DFT results

| compound | symmetry | functional | result |
|---|---|---|---|
| Heusler NbCo2Al | - | SevenNet-0 (machine-learned potential) | enthalpy of formation -0.44 eV per atom |
| InMnSn | P4/nmm, no. 129 | r2SCAN meta-GGA | DOS near EF (about ±0.2 eV) 0.372 states/eV per atom; highest spin moment of any atom 3.939 μ_B |